Calculated properties

According to PBEsol, monoclinic Ga₂SeS (P2/m, monoclinic) (uniaxial [010] strain of -1%) has a longest distance from Ga to its first shell of neighbours of 2.523 Å and a mean transverse strain of 0.394 %. At the r²SCAN level, orthorhombic Zr₃GaN (Cmcm, orthorhombic) (uniaxial [001] strain of +1%) shows a longest distance from Ga to its first shell of neighbours of 2.982 Å and a mean transverse strain of -0.256 %. At the r²SCAN level, orthorhombic In₃Ga₅Sb₅As₃ (Pmm2, orthorhombic) shows a longest distance from Ga to its first shell of neighbours of 2.655 Å. At the r²SCAN level, Ga2GeO5 (Pnnm) (at 10 GPa) shows a longest distance from Ga to its first shell of neighbours of 2.045 Å and a change in volume of -6.270 %. According to r²SCAN, orthorhombic Ga₂AlN₂P (Imm2, orthorhombic) ((010) biaxial strain, ε = +1%) has a longest distance from Ga to its first shell of neighbours of 2.043 Å and a strain normal to the (010) plane of -0.517 %. According to r²SCAN, orthorhombic Tl₃GaAlSb₅ (Imm2, orthorhombic) ((010) biaxial strain, ε = +1.6%) has a longest distance from Ga to its first shell of neighbours of 2.737 Å and a strain normal to the (010) plane of -1.102 %. According to r²SCAN, orthorhombic CaIrGaSn (Cmc2₁, orthorhombic) (pressurized to 0.5 GPa) has a longest distance from Ga to its first shell of neighbours of 3.241 Å and a change in volume of -0.655 %. At the HSE06 level, Ga4Al3In3P4Sb6 (Cm) (at 6 GPa) shows a longest distance from Ga to its first shell of neighbours of 2.561 Å and a change in volume of -7.922 %.